DFT results

β-Si3N4 (P6_3/m), boron atom occupying a silicon lattice site (B_Si), total magnetic moment 1 μB for q = 0 and 0 μB for q = -1 / r2SCAN / mass-weighted displacement ΔQ between the charge states (0/-1) 0.98 amu^½ Å / largest displacement of an atom between the charge states (0/-1) 0.11 Å
reaction Ru(C2H5)Cp(CO)2* + H* → Ru(C2H5)(CO)2* + CpH* on Ru(0001) / harmonic transition-state theory on r2SCAN+rVV10//rev-vdW-DF2 (remark: the same calculation in rev-vdW-DF2 missed its lab check on barriers; only an estimate, as no saddle converged) / log10 of the forward rate constant in s⁻¹ (200 °C, per site at unit coverages) 4.7 / log10 of the forward rate constant in s⁻¹ (300 °C, per site at unit coverages) 6.4 / log10 of the forward rate constant in s⁻¹ (400 °C, per site at unit coverages) 7.7 / log10 of the backward rate constant in s⁻¹ (300 °C, per site at unit coverages) 0.4
adsorbate-free TiN(100) paired with non-crystalline SiO2 bearing 4.1 OH per square nanometre, initial uptake of MoOF4 after the inhibitor butanethiol (100 Pa; a full layer wherever it stays), at 10 Pa precursor / transition-state theory on rev-vdW-DF2//r2SCAN+rVV10 (no better than guessing on published processes) (remark: this method missed its lab check on sticking probabilities; first steps on ideal surfaces, not a film's selectivity; one patch of a glass that a learned potential made; the limits are for a further step that takes 1 s or no time; the slab has a lower form; this approach missed its lab check on selectivity; uptake on TiN(100) is rough) / lower limit of log10 of the uptake rate on TiN(100) over that on SiO2 (550 °C) -10.8 / upper limit of log10 of the uptake rate on TiN(100) over that on SiO2 (550 °C) -8.4
amorphous HfO2 with 6.7 OH groups/nm², surface Hf atom (bonded to 7 O, and to F of the adsorbate; 4.4 Å below the adsorbate-free surface's top heavy atom; one of 2 alike) beside reacted XeF2 (split into Xe (with no bond to the surface) and 2 × F (on Hf)), coverage 0.84 × 10¹⁴ cm⁻² / r2SCAN ΔSCF on r2SCAN+rVV10 geometries (remark: its lab check passed, but had no case like this; one small patch, and a learned potential made the glass; its calibration, in a metal, may not carry over; other products may be lower; less sure for a transition metal in a compound) / core-level Hf 4f7/2 binding energy (from the vacuum level of the adsorbate-free surface, calibrated to one measured line) 20.61 eV
F-transfer step from adsorbed CF2O to the Co(0001) surface, CF2O* → CFO* + F* / RPBE//rev-vdW-DF2 (remark: the reactant is unbound in this method, so this means little) / activation barrier from the adsorbed reactant 0.13 eV
4H-SiC, carbon–silicon divacancy (V_C–V_Si), at the h site of C and the k site of Si, spin moment 0 μB in charge state -2 and 1 μB in charge state -3 / HISS / mass-weighted displacement ΔQ between the charge states (-2/-3) 1.70 amu^½ Å / largest displacement of an atom between the charge states (-2/-3) 0.19 Å
Mo(110)-(2×1) with 0.5 ML of O in threefold hollow sites, Cl atom (in Cl3Hf; bonded to Hf, and to 2 Mo of the surface) of the adsorbed product of the step HfCl4 → HfCl3* + Cl*, coverage 0.89 × 10¹⁴ cm⁻² / r2SCAN ΔSCF on r2SCAN+rVV10 geometries (remark: not checked against measurements; the product may have lower forms) / core-level Cl 2p3/2 binding-energy shift (relative to Cl bonded to Hf in gaseous HfCl4, after adding the adsorbate-free surface's work function) -2.24 eV / initial-state part of the Cl 2p3/2 shift (relative to Cl bonded to Hf in gaseous HfCl4, after adding the adsorbate-free surface's work function) 0.37 eV / final-state (screening) part of the Cl 2p3/2 shift (relative to Cl bonded to Hf in gaseous HfCl4, after adding the adsorbate-free surface's work function) -2.61 eV
Zr(NMe2)4 adsorbed on Ge(100)-(2×1), with one Cl on each dimer atom, coverage 0.78 per nm², reacted: ZrC8H24N4Cl (with Cl from the surface, on Ge) / r2SCAN+rVV10 (remark: not checked against measurements; other products may be lower) / reactive adsorption energy from the gas (negative if exothermic) -1.43 eV
bare Si0.5Ge0.5(100), with buckled dimers (p(2×2)), reaction SiH3Me → SiH2Me* + H* (SiH3Me = methylsilane), 1.22 nm² cell / r2SCAN+rVV10 (remark: not checked against measurements; one random arrangement of the alloy) / reaction energy (from the separated reactants to the adsorbed products) -1.97 eV
(10-10) face of AlN with all outermost Al singly NH2-terminated and all outermost N singly H-terminated, reaction NH2* + aniline → NHPh* + NH3 (surface group's replacement), 0.93 nm² surface cell / RPBE//r2SCAN+rVV10 (remark: not checked against measurements; includes a rearrangement after desorption) / desorption energy of the gaseous product -1.97 eV
amorphous InGaZnO4 (cooled at 270 K/ps), In atom (neighbours O at 2.05, 2.10, 2.14, 2.16, 2.41 and 2.60 Å; nearest metal Zn at 2.91 Å; 3.26 Å from the defect) at interstitial H (charge +1; as a hydroxyl; nearest metals Zn at 2.3 Å, In at 2.5 Å, Zn at 2.8 Å, In at 2.9 Å and Zn at 3.1 Å) / HSE06 ΔSCF on r2SCAN geometries (remark: not checked against measurements; a learned potential made the glass; without the cell's charged background, about 0.2 eV higher per unit of positive charge) / core-level In 3d binding-energy shift (relative to its element's mean in the defect-free film) 0.24 eV
amorphous SiO2 with 4.1 OH/nm², reaction O-[C4H12NSi]* + Hf(OiPr)4 → O-Hf(OiPr)3* + [C4H12NSi]OiPr (Hf(OiPr)4 = tetraisopropoxohafnium) at a full inhibitor layer of bis(dimethylamino)dimethylsilane (bound by SiMe2(NMe2)2 + H* → SiC4H12N* + C2H7N; 2.1 per nm²), less one molecule per cell,, 10 Pa gas pressure, 1.45 nm² cell / transition-state theory on optB88-vdW//r2SCAN+rVV10 (remark: not checked against measurements; an unconfirmed saddle; crowded by its periodic images; one patch of a glass that a learned potential made; the reference layer relaxed to a lower form; the slab has a lower form; with estimated vibrations) / log10 of the rate constant of the reaction from the adsorbed state in s⁻¹ (250 °C) -4.8
ligand exchange [Ti(OH)4(H2O)2] + C4H4O4 → [TiO(C4H2O4)(H2O)3] + 2 H2O in water, ligand, in any protonation state: maleate / LC-ωPBE-D3(BJ)/SMD//B3LYP-D4 with no outer waters (remark: not checked against measurements, and ωB97M-V/SMD's mean absolute error on binding constants is 8.1 log units) / log10 of the equilibrium constant at 25 °C 9.2
first intermediate in the aqueous cleavage of the Si-O bond of SiF3-OSiH3 (a cluster model of SiO2) by HF with HCl, 3 further explicit waters, etchant at 1 mol/L, its parts already together, associative path; at this point: adduct / B3LYP-D4/C-PCM / Si-O distance (bond to the leaving group) 1.672 Å
GaN, manganese atom occupying a gallium lattice site (Mn_Ga), charge 0, spin 2, about C3v symmetry, nucleus: Ga with 4 N at 1.94 to 1.95 Å, 4.5 Å from the atom with the most spin, mean of 3 alike / HSE06 / quadrupole coupling eQVzz/h of ⁶⁹Ga 1.78 MHz / field-gradient asymmetry η 0.00 / net spin on the atom (in its Voronoi cell) 0.000 electrons
B-Ta2O5 (C2/c), Hf on Ta's site / HSE06 / distance from the Hf atom to its nearest neighbour, O (charge +1) 1.94 Å / displacement of the Hf atom from the lattice site (charge +1) 0.26 Å / distance from the Hf atom to its nearest neighbour, O (charge -1) 1.95 Å / displacement of the Hf atom from the lattice site (charge -1) 0.03 Å